When a single W adatom on Mo(110) with In in a quarter of its top layer is calculated with transition-state theory on PBEsol with r²SCAN+rVV10's prefactor (remark: not checked against measurements; the added element's arrangement is assumed; the prefactor is assumed, and may be tenfold off), the kex per path, adatom ↔ surface atom (T = 25 °C) is 2.3e-27 s⁻¹, the kex per path, adatom ↔ surface atom (T = 100 °C) is 2.1e-19 s⁻¹, the kex per path, adatom ↔ surface atom (T = 250 °C) is 2.4e-10 s⁻¹ and the kex per path, adatom ↔ surface atom (T = 400 °C) is 2.6e-05 s⁻¹.
When gallium-I (structure optimized with r2SCAN, axes chosen so that b > c > a) is calculated with r²SCAN+SOC, the ballistic conductance per unit area across the (111) plane is 0.440 ×10¹⁵ S/m².
When a Si dangling bond (backed by two Si and one Ge, a centre of the Pb family) near the interface of SiO2 on biaxially strained Si0.75Ge0.25(001) (in-plane lattice constant of Si) (0.9 Å into the Si0.75Ge0.25 from interface 1, total charge 0, reaction: Si-H + H2O → Si-OH + H2) is calculated with DFT (r2SCAN) (remark: one path at one site in one model; an end point may not be fully relaxed; the reactants have a lower arrangement; only H's modes are counted; not checked against measurements), the zero-point energy correction to the forward activation energy, with hydrogen is -0.162 eV, the zero-point energy correction to the forward activation energy, with deuterium is -0.115 eV, the change in reverse barrier height due to zero-point energy, H case is -0.023 eV, the change in reverse barrier height due to zero-point energy, D case is -0.017 eV, the zero-point vibrational energy (ZPVE) correction to the energy of reaction, with H is -0.139 eV and the ΔZPE of reaction for D is -0.098 eV.
We ran transition-state theory on HSE06-D3(BJ)//r²SCAN+rVV10 on the reaction Ru(tmm)(CO)3 → Ru(tmm)(CO)2* + CO (Ru(tmm)(CO)3 = tricarbonyl(trimethylenemethane)ruthenium) at a full inhibitor layer of trimethoxy(propyl)silane (bound by Si(nPr)(OMe)3 + H* → SiC5H13O2* + CH4O; 2.8 per nm²) on a-SiO2 (4.1 OH/nm²) (supercell area 1.45 nm², p_gas = 10 Pa) (remark: not checked against measurements; a structure isn't fully relaxed; from a constrained structure, not a true saddle; one patch of a glass that a learned potential made; the slab has a lower form; with estimated vibrations) and found that its log10 of the rate constant from the adsorbed state in s⁻¹ at 250 °C is -53.2.
We ran DFT (r2SCAN) on a Ga atom (bonded to 5 O; 3.72 Å from the defect) at interstitial H (charge -1; as H on metal; nearest metals Ga at 1.5 Å, Ga at 2.9 Å, Ga at 2.9 Å, Ga at 3.0 Å and Ga at 3.0 Å) in amorphous Ga2O3 (remark: such values missed their lab check; a learned potential made the glass; usually not the lowest form at this charge; includes a lasting rearrangement of the glass) and found that its ⁷¹Ga C_Q is 13.0 MHz and its electric field gradient asymmetry parameter is 0.49.
We ran PBE0-D3(BJ)//ωB97X-D3(BJ) on the HfCl2Br + Cl⁺ + 2e⁻ channel in the electron ionization of gas-phase HfCl3Br (remark: not checked against measurements) and found that its thermochemical reaction threshold ΔE(0 K) is 18.15 eV.
We ran optB88-vdW//rev-vdW-DF2 on the reaction H2* + O* → OH* + H* on Ru(0001) precovered with 7.9 O per nm² (A = 1.02 nm²) (remark: not checked against measurements) and found that its energy of reaction with all species adsorbed separately is -0.16 eV.
We ran r²SCAN with HSE06 band edges on a vanadium dopant on a zirconium site in PZT 50/50 (space group R3m) (at the chemical-potential limit giving the lowest formation energy, Δμ(V) = -3.65 eV, Δμ(Zr) = -6.26 eV (elemental references)) (remark: not checked against measurements) and found that its energy of formation for net charge +1 with the electron chemical potential at the VBM is -1.77 eV, its energy of formation for net charge 0 with the electron chemical potential at the VBM is 0.37 eV, its energy of formation for net charge -1 with the electron chemical potential at the VBM is 2.86 eV, its energy of formation for net charge -2 with the electron chemical potential at the VBM is 5.75 eV and its formation energy ΔEf with the Fermi level at the center of the bandgap is 0.17 eV.
We ran ωB97M-V//ωB97X-D3(BJ) on the dissociative (e,2e) ionization of gas-phase NbO(OH)3 to OH⁺ and neutral NbO(OH)2 (remark: not checked against measurements) and found that its thermochemical reaction threshold ΔE(0 K) is 18.04 eV.
When WF6 on an otherwise clean Co(0001) surface (undissociated, 1.19 molecules/nm²) is calculated with r²SCAN+rVV10 (remark: partly dissociated, with a bond stretched by over 18%), the E_def(surface) is 0.42 eV, the adsorbate distortion energy is 5.07 eV, the interaction energy between the deformed adsorbate and the deformed surface is -6.32 eV and the nonlocal correlation contribution to the adsorption energy (dispersion) is -0.61 eV.
We ran r²SCAN+rVV10 on pseudomorphic Co on Ni(111) (remark: this method missed its lab check on wetting; the reference is hcp Co, though this method puts fcc lower) and found that its film growth energy per atom for ML 1 with unstrained bulk metal as the reference (negative sign = wetting) is 0.10 eV and its difference in surface energy between the 1 ML-covered and clean substrate, film atoms referenced to the bulk metal is 0.31 J/m².
We ran r²SCAN-D4//ωB97X-D3(BJ) on the pre-reaction complex of the gas-phase oxidative addition Ru(CH2CHCHCH2)(CO)2 + NH3 → RuH(CH2CHCHCH2)(NH2)(CO)2 (singlet state) (remark: not checked against measurements) and found that its 298 K enthalpy referenced to the isolated reactants is -100.7 kJ mol⁻¹.